Zr2AuZn [P4/mmm] / HSE06 / density of states within about 0.4 eV of the Fermi level 0.737 states/eV per atom
La6ZrO12 [R-3], neutral Zr-on-La antisite, 38-atom cell / r2SCAN+rVV10 / density of states within about 0.4 eV of the Fermi level 0.938 states/eV per atom
SrPt3Ga2 [P6/mmm] / LDA+SOC (remark: doubtful) / density of states within about 0.4 eV of the Fermi level 0.260 states/eV per atom
TaMo3Se8 [P-6m2] / LDA / density of states within about 0.4 eV of the Fermi level 0.219 states/eV per atom
NbCrN [P4/nmm], Sn substituting for Cr, 1 in 8 / HISS / density of states within about 0.4 eV of the Fermi level 0.226 states/eV per atom
AuInBi [P3m1], Zn(In) (site 1 of 3), on 1 of 12 sublattice sites / HSE06 / density of states within about 0.4 eV of the Fermi level 0.343 states/eV per atom
Pd5Au2Te [C2/m], Cu(Pd) (next to 8 Pd and 4 Te), on 1 of 20 sublattice sites / PBEsol / density of states within about 0.4 eV of the Fermi level 0.587 states/eV per atom
Cu3Au-type Pt3In, Pb(In), 12.5% Pb doping / r2SCAN+rVV10 / density of states within about 0.4 eV of the Fermi level 0.633 states/eV per atom
AuBi2As [R3m] / r2SCAN / density of states within about 0.4 eV of the Fermi level 0.413 states/eV per atom
Ga5As2Sb3 [Cm] / r2SCAN / density of states within about 0.4 eV of the Fermi level 0.034 states/eV per atom
NbVIr2 [P4/mmm] / SCAN / density of states within about 0.4 eV of the Fermi level 0.944 states/eV per atom
Sc3NiAu2 [P-3m1], Pt(Au) (site 3 of 3), 8.33% Pt doping / HSE06 / density of states within about 0.4 eV of the Fermi level 0.530 states/eV per atom